Compound & Space group & Method & Remark & Result \\
\hline
Hg3ZrTe2Br6 & R-3m, No. 166 & G0W0 with the Bethe-Salpeter equation (from r2SCAN) & - & computed optical band gap (G0W0-BSE) 3.40 eV; G0W0-BSE energy of the first direct exciton 3.45 eV; computed electron–hole binding energy counted in the optical gap E_opt 0.44 eV \\
CsAs4O6Cl & P6/mmm, No. 191 & G0W0 with the Bethe-Salpeter equation (from r2SCAN) & estimated for the indirect exciton, with the direct one at 5.14 eV & computed optical band gap (G0W0-BSE) 5.05 eV \\
Rb2WO4 & Fddd, No. 70 & G0W0 with the Bethe-Salpeter equation (from r2SCAN) & - & computed optical band gap (G0W0-BSE) 5.46 eV; G0W0-BSE energy of the first direct exciton 5.53 eV; computed electron–hole binding energy counted in the optical gap E_opt 1.71 eV \\
KAlMo2O8 & R-3 & G0W0 with the Bethe-Salpeter equation (from r2SCAN) & - & computed optical band gap (G0W0-BSE) 4.39 eV; G0W0-BSE energy of the first direct exciton 4.40 eV; computed electron–hole binding energy counted in the optical gap E_opt 2.39 eV \\
ZnIBr3 & Fddd, No. 70 & G0W0 with the Bethe-Salpeter equation (from r2SCAN) & - & computed optical band gap (G0W0-BSE) 2.44 eV; G0W0-BSE energy of the first direct exciton 2.44 eV; computed electron–hole binding energy counted in the optical gap E_opt 0.94 eV \\
Si3Cl4F4 & P1, No. 1 & G0W0 with the Bethe-Salpeter equation (from r2SCAN) & - & computed optical band gap (G0W0-BSE) 3.01 eV; G0W0-BSE energy of the first direct exciton 3.05 eV; computed electron–hole binding energy counted in the optical gap E_opt 1.24 eV \\
Li2Mg5Ge2Te8 & P-3m1, No. 164 & G0W0 with the Wannier-Mott model (from r2SCAN) & estimated for the indirect exciton, with the direct one at 1.86 eV, and with the binding by the Wannier-Mott model & computed optical band gap (G0W0-BSE) 1.66 eV \\
Ba2AgF7 & P-1, No. 2 & G0W0 with the Bethe-Salpeter equation (from r2SCAN) & - & computed optical band gap (G0W0-BSE) 1.93 eV; G0W0-BSE energy of the first direct exciton 1.95 eV; lowest singlet exciton binding energy based on G0W0 quasiparticle energies 1.86 eV \\
NaSrLaBr6 & P3, No. 143 & G0W0 with the Bethe-Salpeter equation (from r2SCAN) & - & computed optical band gap (G0W0-BSE) 5.87 eV; G0W0-BSE energy of the first direct exciton 5.94 eV; computed electron–hole binding energy counted in the optical gap E_opt 0.83 eV \\